Computed values

Formula & Method & Work of separation [J/m²] \\
\hline
TiN/HfO2 (2.1 nm)/SiO2 (0.5 nm) stack with 1 Y in the cap plane, 3 N in the O plane and 4 Hf in the contact plane & PBE & 7.98 \\